Fe2LaC2 [No. 139]; GGA-PBEsol; min. optical phonon freq. at Γ (imag. as negative): 105.0 cm⁻¹
In7Ge5 [No. 25]; GGA-PBEsol; enthalpy of formation: 0.12 eV per atom
Zn7SnSe4Te4 [No. 6]; rev-vdW-DF2; V/N: 22.6 Å3/atom
plutonium monosulphide [No. 221]; GGA-PBEsol; bulk elastic modulus: 94 GPa; vs measured: PuS (Fm-3m): bulk modulus = 119 GPa